Simulation summary

| compound | space group | system | functional | remark | result |
|---|---|---|---|---|---|
| pristine tungsten (110) substrate | - | Cl atom (bonded to 3 W of the surface; one of 2 alike) of reacted SiH2Cl2 (split into SiH2 (on W) and 2 × Cl (on W)), surface coverage 0.88 nm⁻² | PBEsol ΔSCF on r²SCAN+rVV10 geometries | not checked against measurements; other products may be lower | BE(Cl 2p3/2) + Φ(adsorbate-free surface) − BE(Cl 2p3/2, Cl bonded to Si in SiH2Cl2 gas) -1.80 eV |
| adsorbate-free Si(100) with tilted dimers in a p(2×2) arrangement | - | band of the skeletal bend at N bonded to two C and Si (mixed with the motion of the slab's own bonds; the higher in wavenumber of 2 such; one mode per cell) at the reacting site after the step Hf(NEtMe)4 → Hf(NEtMe)3* + NEtMe*, in-plane cell area of 1.2 nm² | rev-vdW-DF2 | not checked against measurements; the product may have lower forms; less sure, as it couples to atoms that were held | absolute IR intensity A per cell (E-field perpendicular to the surface) 0.5 km/mol |
| reaction Rh(EtCp)(cod)* → Rh(cyclo[C(CHCH3)CHCHCHCH])(cod)* + H* on Rh(111) precovered with 1.3 (EtCp) per nm² | - | 1.57 nm² cell, cod: 1,5-cyclooctadiene | harmonic transition-state theory on optB88-vdW//rev-vdW-DF2 | the same calculation in rev-vdW-DF2 missed its lab check on clean surfaces' barriers; any barrier to entering the layer is left out; may be too fast, as any rise to the separated fragments isn't counted | base-10 logarithm of the reaction probability per incident gas molecule at 300 °C, if not blocked by the layer 0.0 |
| polar o-phase of ZrO2 (Pca2₁) | - | (111) orientation, -2% biaxial strain, uniform P reversal, polar ↔ spacer layer exchange | DFT (LDA) | the same calculation in r2SCAN+rVV10 missed its lab check; real films switch at far lower fields | homogeneous-switching coercive field from the path's steepest slope, forward 9.2 MV/cm; intrinsic coercive field from the maximum slope of the switching path, backward 9.2 MV/cm |
| aluminum monophosphide | F-43m, No. 216 | Al-site Sb at the (111) ISF, in the q = 0 charge state | PBEsol on rescaled r²SCAN geometries (VASP) | not checked against measurements | segregation energy at the site closest to the fault plane (negative = bound) -0.221 eV |
| clean (111) surface of copper | - | HfCl4 adsorbed on a full inhibitor layer of 1-hexyne (bound by BuCCH → C6H9* + ½ H2; 6.1 per nm²), less one molecule per cell,, A = 1.48 nm² per cell | transition-state theory on rev-vdW-DF2//r²SCAN+rVV10 | not checked against measurements; the adsorbed precursor has a lower state, perhaps behind a barrier; with estimated vibrations | Arrhenius activation energy for molecular desorption (250 °C) 0.36 eV; 150 °C rate constant for desorption as the intact molecule, as log10(k/s⁻¹) 12.2; 250 °C rate constant for desorption as the intact molecule, as log10(k/s⁻¹) 13.0 |
| elemental ruthenium | P6_3/mmc, No. 194 | atomic O_ads on the (0001) face, unreconstructed vicinal (01-19) surface with alternating A and B steps, mean terrace width 10.5 Å, O in an hcp site at the close-packed B step (triangular microfacet), bound to 2 terrace and 1 step-foot Ru atoms, one O per 8.1 Å of step length | DFT-PBEsol | - | Δz above the unrelaxed step-edge atoms -0.94 Å; signed horizontal distance from the ideal, unrelaxed step edge (downhill positive) 2.45 Å; minimum O-Ru distance 1.98 Å |
| the aqueous conversion of [HfF3(OH)(H2O)2] (octahedral, singlet) to [HfF3(OH)(H2O)4] (dodecahedral, singlet) | - | balanced by liquid water | PBE0-D3(BJ)/SMD//B3LYP-D4 with no outer waters | not checked against measurements | standard Gibbs energy change (ΔG°, 25 °C) 48.0 kJ/mol |
| gas-phase dissociative electron attachment e⁻ + ZrCl4(NCMe) → ZrCl3(NCMe) + Cl⁻ | - | NCMe: acetonitrile | PBE0-D3(BJ)//ωB97X-D3(BJ) | not checked against measurements | Eth (thermochemical, 0 K) 1.06 eV |
| the reaction SiCl2F2* → SiClF2* + Cl* on Si-terminated Mo3Si(110) | - | - | harmonic transition-state theory on RPBE//rev-vdW-DF2 | DFT didn't follow the whole path; the reactant is unbound in this method, so this means little | log10 of the forward rate constant in s⁻¹ at 200 °C 5.1; log10 of the forward rate constant in s⁻¹ at 300 °C 6.3; log10 of the forward rate constant in s⁻¹ at 400 °C 7.1 |
| clean (110) surface of molybdenum | - | reaction MoCl5 → MoCl4* + Cl* at a full inhibitor layer of imidazole (bound by imidazole → C3H3N2* + ½ H2; 5.9 per nm²), less one molecule per cell,, surface cell area 1.54 nm², p = 10 Pa | transition-state theory on rev-vdW-DF2//r²SCAN+rVV10 | not checked against measurements; each molecule is taken to wait as the bound ion; the adsorbed precursor is ionized, so this holds only at about one per cell; with estimated vibrations | lg(rf / s⁻¹) per site, reverse reaction excluded, T = 400 °C 4.1 |
| gaseous NbOBr3⁻ | - | doublet, anion of: tribromooxoniobium | ωB97X-D3(BJ) | - | lowest Hirshfeld spin population on a single Br atom 0.03; highest Br Hirshfeld spin population 0.08 |
| gaseous V(OiPr) | - | name: isopropoxovanadium | r²SCAN-D4//ωB97X-D3(BJ) | not checked against measurements | vertical ionisation energy (VIE) 6.61 eV; first adiabatic ionization energy 6.33 eV; vertical first electron affinity 0.44 eV; EA_ad 0.51 eV; anion vertical detachment energy 0.55 eV |
| cobalt metal | Fm-3m, No. 225 | freestanding NW (wire axis ∥ [100], D = 0.48 nm), 6 atoms per unit cell | DFT-PBEsol | this method missed its lab check on elements' work functions | WF 4.09 eV |
| Zr-Ga compound Zr2Ga | I4/mcm, No. 140 | structure optimized with r2SCAN | PBEsol + Boltzmann transport with a constant mean free path | the same calculation in r2SCAN missed its lab check | 1/(e·abs(mean RH)) at 295 K 2.79 ×10²² cm⁻³; μH/λ at 295 K (mean free path λ in nm) 1.84 cm² V⁻¹ s⁻¹ |
| t-hafnium(IV) oxide | - | point defect Sc_Hf, dopant-favourable growth limit, (Δμ_Sc, Δμ_Hf) = (-8.04, -9.07) eV with respect to the elements | r²SCAN with HSE06 band edges | not checked against measurements | defect formation energy ΔHD,q (q = +1, EF = EV) 0.12 eV; defect formation energy ΔHD,q (q = 0, EF = EV) 1.88 eV; defect formation energy ΔHD,q (q = -1, EF = EV) 2.73 eV; formation energy with the Fermi level at midgap -0.45 eV |
| Si_2O≡Si dangling bond near the interface in Si(001)/SiO2/Hf0.5Zr0.5O2 | - | at a depth of 0.5 Å in Si, measured from interface 4 between its lower (001) face and SiO2 | DFT-HSE06 | one site in one model; this method failed its lab check | Et − Ev (+1/0), Si 0.25 eV; distance of the (+1/0) trap level below EC of Si 0.88 eV; Fermi level above the amorphous Hf0.5Zr0.5O2 VBM at which charge states +1 and 0 have equal formation energy 3.54 eV; depth of the (+1/0) defect level below the conduction band edge of amorphous Hf0.5Zr0.5O2 1.77 eV; Fermi level above the amorphous SiO2 VBM at which charge states +1 and 0 have equal formation energy 4.02 eV; depth of the (+1/0) defect level below the conduction band edge of amorphous SiO2 3.45 eV |
| gas-phase ion-pair formation e⁻ + 2-C4F8 → CF3CFCF⁺ (rearranged) + CF3⁻ + e⁻ | - | parent molecule: (E)-octafluoro-2-butene | r²SCAN-D4//ωB97X-D3(BJ) | not checked against measurements | Eth (thermochemical, 0 K) 9.87 eV |
| densified amorphous SiO2 | - | one CO molecule | r²SCAN on r²SCAN+rVV10 geometries | not checked against measurements; the glass is a bond-switching model | solution energy at the most stable site (relative to the free gas, negative if bound, median of 5 cells) 0.19 eV |
| isolated system of one neutral oxygen atom and one neutral tantalum atom | - | lowest electronic state obtained, classical binary collision, repulsive part of the potential only, energy in the centre-of-mass frame | scalar-relativistic r²SCAN | not checked against measurements | diffusion cross-section Q⁽¹⁾ at E = 100 eV 2.70 Å²; diffusion cross-section Q⁽¹⁾ at E = 300 eV 1.71 Å²; diffusion cross-section Q⁽¹⁾ at E = 1000 eV 0.907 Å²; diffusion cross-section Q⁽¹⁾ at E = 3000 eV 0.442 Å² |
| amorphous InGaZnO4 | - | O atom (bonded to 1 In, 1 Ga and 2 Zn; 3.80 Å from the defect) at interstitial H (charge -1; as a hydroxyl; nearest metals Zn at 2.4 Å, Ga at 2.5 Å, Ga at 2.7 Å, Zn at 2.9 Å and Zn at 2.9 Å) | DFT-r2SCAN | such values missed their lab check; a learned potential made the glass; it may ionize in a larger cell; metals trap two of the electrons, and in HSE06 such forms are almost never as stable as charge +1 | ¹⁷O QCC (C_Q) -3.49 MHz; EFG asymmetry parameter η 0.33 |
| aluminium | Fm-3m, No. 225 | surface step with line direction [010] on the (100) plane, unreconstructed monatomic step, vicinal (301) surface, terrace width 6.0 Å, Al atom with coordination number 11 (cutoff 3.41 Å) | DFT-PBEsol | - | displacement Δz from the ideal bulk site along the outward normal of the vicinal surface -0.03 Å; average change from bulk in the lengths of bonds to neighboring atoms -0.3 % |
| transition state for the gas-phase abstraction reaction MoBr4 + H → MoBr3 + HBr | - | quartet path | ωB97X-D3(BJ) | - | abs(ν_imag) 952 cm⁻¹; total Hirshfeld charge of the reactant 1 fragment -0.03 e; net spin population on the first reactant fragment 2.35 |
| GeSi3 | P-4m2, No. 115 | point defect K_Ge, alloy with an ordered atomic arrangement | DFT-HSE06 | a charge may not be stable; this method missed its lab check | (+/0) charge transition level above the VBM 0.39 eV; (+/0) charge transition level below the CBM 0.53 eV; (0/−) charge transition level above the VBM 0.57 eV; (0/−) charge transition level below the CBM 0.35 eV |
| vapor-phase ligand metathesis of Ti(CH3)Cl3 with Al(CH3)3 giving Ti(CH3)2Cl2 and Al(CH3)2Cl | - | - | PBE0-D3(BJ)//ωB97X-D3(BJ) | not checked against measurements | ΔH of reaction at 298 K 3.9 kJ/mol |
| 4H-SiC (P63mc) with N on 6.25% of the Si sites (3.0×10²¹ cm⁻³) | - | periodic array of neutral dopants, site beside 4 C (quasi-cubic), at the undoped r2SCAN lattice, site symmetry m, no spin-orbit coupling | HSE06 on r²SCAN geometries | not checked against measurements; another form is close in energy, and other methods may prefer it | mag. moment/dopant 1 Bohr magnetons; local magnetic moment of N 0.35 Bohr magnetons; magnetic moment on the ligands of N 0.21 Bohr magnetons |
| gas-phase ion-pair formation e⁻ + CH2NHMe → CH3NHCH⁺ + H⁻ + e⁻ | - | parent molecule: methylaminomethyl radical | CCSD(T)//ωB97X-D3(BJ) | not checked against measurements | Eth (thermochemical, 0 K) 10.07 eV |
| wurtzite Al0.75Sc0.25N with 8.33% Ga on the cation sublattice | - | (0001) epitaxial film, biaxial strain of +1%, alloy modelled by one Al32Sc12Ga4N48 SQS, spatially uniform P reversal passing through hexagonal BN-like layers | DFT-PBEsol | not checked against measurements | activation barrier for ferroelectric switching 203.0 meV per formula unit; E_reversed − E_initial (dopants fixed in place) 4.3 meV per formula unit |
| ligand exchange reaction [Zn(H2O)6]²⁺ + NH3 → [Zn(NH3)(H2O)5]²⁺ + H2O in water | - | - | DLPNO-CCSD(T)/CBS//B3LYP-D4 plus ωB97M-V/SMD solvation with no outer waters | the same calculation in ωB97M-V/SMD missed its lab check; the method's mean absolute error on like measurements is 9.5 log units | log10 of the stability constant at 25 °C 5.4 |
| added In atom in a-SiO2 | - | EF = Eg/2 above the VBM | HSE06 on r²SCAN geometries | not checked against measurements; a learned potential made the glass | most stable charge state 1 e |
| isolated slab with 6 metal-atom layers built from bulk P21/c Hf0.5Zr0.5O2 in the (001) orientation | - | Hf planes alternating with Zr planes, HCl coverage: 2 per 27 Å² cell on each face | HSE06 on r²SCAN+rVV10 geometries | not checked against measurements; sensitive to the arrangement of H | vacuum-level difference ΔE_vac between the two sides (absolute value) 0.17 eV; IE shift vs. bare film (from bulk Ev, avg. of both faces) 1.33 eV |
| aqueous oxidation of the Si-H bond of SiH-H on an edge of a ten-atom cage cut from silicon and capped with H, as on a (100) face (a cluster model of silicon) by H2O2 | - | 3 extra explicit H2O, [etchant] = 1 M, one-step oxidation, not the lowest path found | PBE0-D3(BJ)/SMD//B3LYP-D4 | this method missed its lab check | free energy of activation ΔG_act (25 °C, max. rise from reactants or any prior minimum) 137.9 kJ/mol |